We ran HSE06 on Ca4SSe3 (space group Cmmm) (-1.2% biaxial strain in the (001) plane) and found that its calculated min. direct gap is 2.999 eV. When Li2 N2 Ti1 (space group #164) is calculated with PBEsol, the calculated min. direct gap is 1.532 eV. When Ba2 Br6 K1 Na1 (space group #146) (-0.75% isotropic strain within the (0001) plane) is calculated with HISS, the calculated min. direct gap is 6.248 eV. We ran RS-DDH on Cl6 Hg1 Pt1 (space group #12) (under uniaxial strain of +3% in the [001] direction, other dimensions fixed) and found that its calculated min. direct gap is 3.207 eV. We ran WC on Li2 Rb2 S1 Se1 (space group #99) and found that its calculated min. direct gap is 2.653 eV. When α-SnS (1.5 GPa) is calculated with LDA, the calculated min. direct gap is 0.526 eV. In experiments on SnS (orthorhombic, Pnma) at ambient pressure, the smallest direct gap is 1.3 eV. We ran r2SCAN on Cu1 Te2 Y1 (space group #10) and found that its calculated min. direct gap is 0.866 eV. When Ga2 Mg1 N4 Si1 (space group #121) (9 GPa) is calculated with LMBJ, the calculated min. direct gap is 4.570 eV. When Ag2 As1 O8 P1 Sr2 (space group #38) (+1% axial strain in the [010] direction) is calculated with PBEsol, the calculated min. direct gap is 2.394 eV. We ran LDA on Ca2 S1 Sb2 Sr2 (space group #139) (with the lattice vectors of Sr2Ca2Bi2S) and found that its calculated min. direct gap is 0.968 eV. We ran LDA on spinel ZnGa2O4 (space group Fd-3m) and found that its calculated min. direct gap is 2.686 eV. When beta-TeO3 (+1% axial strain in the [0001] direction) is calculated with M06-SX, the calculated min. direct gap is 3.342 eV. When S2 Sb6 Se2 Te5 (space group #12) is calculated with HSE06+D3(BJ), the calculated min. direct gap is 0.661 eV. When Mo1 Se8 W3 (space group #187) is calculated with rVV10, the calculated min. direct gap is 1.266 eV. We ran PBEsol on C1 Ca1 N2 (space group #194) and found that its calculated min. direct gap is 3.483 eV. We ran HSE06 on tetragonal KN3 (-3% axial strain in the [100] direction) and found that its calculated min. direct gap is 5.531 eV.